DFT results

Calculations on CHC(O)CHC(C)O(a) → CC(O)CHC(C)O(a) + H(a) on the Mo(111) facet with harmonic transition-state theory on rev-vdW-DF2 (remark: this method missed its lab check on barriers) yield a log10(k<sub>f</sub>/s⁻¹) at 200 °C of 5.3, a log10(k<sub>f</sub>/s⁻¹) at 300 °C of 6.7, a log10(k<sub>f</sub>/s⁻¹) at 400 °C of 7.7 and a log10 k<sub>b</sub> (s⁻¹ per site, unit coverages) at 300 °C of 6.3.
Calculations on a regular Si-Si bond near the interface of SiO2 on Si(001) under 1.5% biaxial tension (1.5 Å into the Si from interface 1, at a site bonded to 1 O + 3 Si) with r2SCAN meta-GGA (remark: one site in one model; one charge is only metastable; the same calculation in HSE06 missed its lab check) yield a (+2/0) charge transition level above the Si VBM of -1.14 eV.
With rev-vdW-DF2//r²SCAN+rVV10, we obtain for the reaction PCl3 → PCl2(HO)* + Cl* (in which its P-Cl bond parts, with what it took from the surface in brackets) on a-Al<sub>2</sub>O<sub>3</sub> (7.2 OH/nm²) (in-plane cell area 1.11 nm²) (remark: not checked against measurements; a product has no bond to the surface, and might desorb; one patch of a glass that a learned potential made; the slab has a lower form) a reaction energy from the separated reactants to the adsorbed products, with the surface annealed of -1.21 eV.
Calculations on the reaction Ge2H6(g) → GeH3* + GeH3* (dissociative adsorption) at the two atoms of one dimer (bare Ge and bare Ge) on otherwise H-terminated Ge(001)-(2×1) (in-plane supercell area 2.56 nm²) with RPBE//r²SCAN+rVV10 (remark: not checked against measurements) yield a precursor-state adsorption energy before reaction (negative = bound) of 0.24 eV and a reaction energy for the lowest-energy site found, from separated reactants to product of -1.20 eV.